Simulation summary

Compound, Symmetry, Case, Theory, Substitution energy E_sub [eV]
tetragonal BaCrS2, P4/nmm, "Al atom occupying a Cr lattice site (Al(Cr)), on 1 of 8 sublattice sites", DFT-PBEsol, -0.82